Computed values

orthorhombic Sr$_{3}$BiAs (Pmmn, No. 59), mobile holes (h⁺)
functional: r²SCAN+SOC
remark: The undoped crystal's own electrons and holes change the coefficient by 10 μV/K or more up to 10¹⁹ per cm³ at 900 K, and the second set's often at heavier doping and lower temperature too. Those values hang on the gap, and on giving electrons and holes the same relaxation time. r2SCAN usually makes a gap too narrow. HSE06 gives these bands a gap of 0.89 eV
Seebeck coefficient at 600 K (doping 1e+18 per cm³): 563 μV/K
Seebeck coefficient at 600 K (doping 1e+19 per cm³): 368 μV/K
Seebeck coefficient at 600 K (doping 1e+20 per cm³): 182 μV/K
Seebeck coefficient at 600 K (doping 1e+21 per cm³): 88 μV/K

orthorhombic Ag$_{2}$SnTe$_{2}$Se (Cmc2$_{1}$, No. 36)
functional: r²SCAN+SOC
remark: The undoped crystal's own electrons and holes change the coefficient by 10 μV/K or more up to 10¹⁹ per cm³ at 300 K, up to 10²⁰ at 600 K and up to 10²⁰ at 900 K, and the second set's often at heavier doping and lower temperature too. Those values, of which some even have their sign reversed, hang on the gap, and on giving electrons and holes the same relaxation time. r2SCAN usually makes a gap too narrow. HSE06 gives these bands a gap of 0.37 eV
undoped Seebeck coefficient with scattering by density of states (300 K): -166 μV/K
undoped Seebeck coefficient with scattering by density of states (600 K): -83 μV/K
undoped Seebeck coefficient with scattering by density of states (900 K): -65 μV/K

tetragonal BaSr$_{4}$Fe$_{5}$O$_{15}$ (P4/mmm, No. 123)
functional: r²SCAN+U
mean phonon frequency: 276 cm-1
Debye temperature of the mean phonon frequency: 529 K
widest phonon gap: 0 cm-1
zero point energy: 51.3 meV/atom
isochoric specific heat at 298 K: 0.526 J/(g K)

LaPdSbO6 (P312)
functional: DFT-r2SCAN
rms displacement at 298 K (La, c): 0.066 Å
rms displacement at 298 K (La, perpendicular to c): 0.082 Å
rms displacement at 298 K (Pd, c): 0.069 Å
rms displacement at 298 K (Pd, perpendicular to c): 0.056 Å
rms displacement at 298 K (Sb, c): 0.070 Å
rms displacement at 298 K (Sb, perpendicular to c): 0.059 Å